Calculated properties

| crystal | system | method | surface energy [J/m²] |
|---|---|---|---|
| (001) B27-titanium monoboride surface | film thickness 11.3 Å | PBEsol | 3.4 |